First-principles data

Formula, Case, Method, Remark, Absolute vacuum-level difference between the two surfaces [eV]
freestanding (110)-oriented tetragonal HfO2 (P42/nmc) thin film with a thickness of 6 cation layers, "indexed on a 3.6 × 3.6 × 5.2 Å cell, with 1 × (O replaced by NH) on each face per 26 Å² cell", LDA on r2SCAN+rVV10 geometries, "not checked against measurements; the film left that phase as it relaxed, and what it became depends on the search; sensitive to the arrangement of H", 0.00
freestanding (112)-oriented tetragonal ZrO2 (P42/nmc) thin film with a thickness of 8 cation layers, "indexed on a 3.6 × 3.6 × 5.2 Å cell, with 1 HF taken up on each face per 37 Å² cell", LDA on r2SCAN+rVV10 geometries, not checked against measurements; it may have no barrier to the lower form; sensitive to the arrangement of H; only metastable, 0.00